| formula | case | method | remark | ionization energy [eV] |
|---|---|---|---|---|
| W2MoS3Se3 | sheet | vdW-DF | doubtful | 5.47 |